Computed values

hexagonal niobium silicide NbSi$_2$ (No. 180), interstitial B atom (B$_{\mathrm{i}}$) by RPBE (remark: not checked against measurements) => relative formation energy of B (most stable site = 0) under extreme Si-rich conditions, at which a native defect forms at no energy cost 0.37 eV